Calculated properties

According to r²SCAN+rVV10, HgGa₄Sb₄Te (R3m) has a rate of change of the band gap with pressure of 120 meV/GPa, a computed V(dE_g/dV) of -6.36 eV, a computed direct-gap volume deformation potential a_V of -6.36 eV and an inverse volume compressibility of 52.9 GPa. According to r2SCAN, Y₁₁Ta₅O₂₈ (C2/m) has a rate of change of the band gap with pressure of 1.6 meV/GPa, a computed V(dE_g/dV) of -0.29 eV and an inverse volume compressibility of 180 GPa. At the r2SCAN level, NaGaH₃BP₂O₁₀ (C2/c) shows a rate of change of the band gap with pressure of 87.5 meV/GPa, a computed V(dE_g/dV) of -5.97 eV, a computed direct-gap volume deformation potential a_V of -6.16 eV and an inverse volume compressibility of 68.2 GPa. According to r2SCAN, Mg₂RhH₅ (P4/nmm) has a rate of change of the band gap with pressure of -1.9 meV/GPa, a computed V(dE_g/dV) of 0.14 eV, a computed direct-gap volume deformation potential a_V of 0.11 eV and an inverse volume compressibility of 72.9 GPa. In the lab, CaSO4(H2O)0.5 (alloy, bassanite, C2) shows a bulk modulus of 67 GPa (powder, 298 K, second-order Birch-Murnaghan fit, 0-3 GPa, high-pressure synchrotron diffraction). At the r2SCAN level, bassanite (Ca₂(SO₄)₂·H₂O) (C2) shows a rate of change of the band gap with pressure of 83.3 meV/GPa, a computed V(dE_g/dV) of -4.98 eV, a computed direct-gap volume deformation potential a_V of -5.32 eV and an inverse volume compressibility of 59.9 GPa. At the r²SCAN+rVV10 level, thallium(I) trithiocarbonate (C2/c) shows a rate of change of the band gap with pressure of -245 meV/GPa, a computed V(dE_g/dV) of 4.53 eV, a computed direct-gap volume deformation potential a_V of 1.87 eV and an inverse volume compressibility of 18.5 GPa. At the r2SCAN level, BaAsF₅ (Pbcm) shows a rate of change of the band gap with pressure of 29.8 meV/GPa, a computed V(dE_g/dV) of -0.78 eV, a computed direct-gap volume deformation potential a_V of 0.09 eV and an inverse volume compressibility of 26.1 GPa. According to r²SCAN+U, MgCo₂Mn₂O₈ (Imm2) has a rate of change of the band gap with pressure of 8.4 meV/GPa, a computed V(dE_g/dV) of -1.35 eV, a computed direct-gap volume deformation potential a_V of -2.66 eV, a normalized volume derivative of the magnetic moment, (V/M)(dM/dV) of 0.86 and an inverse volume compressibility of 160 GPa.